GGA-PBEsol run on Hf2Fe3Ni4 (C2/m) finished: mean distance from the Fe site to its 8 nearest neighbours = 2.387 Å
r²SCAN run on Mn2Fe2Al7 (C2/m) finished: mean distance from the Fe site to its 8 nearest neighbours = 2.570 Å